Calculated properties

agricolaite (K4UO2(CO3)3) by r²SCAN => bulk modulus K 33 GPa
KBeInCl4 (No. 11) by r²SCAN+rVV10 => bulk modulus K 18 GPa
Te2O3F2 (No. 2) by r²SCAN+rVV10 => bulk modulus K 34 GPa
CoFeRhO4 (P4122) by r²SCAN+U => bulk modulus K 192 GPa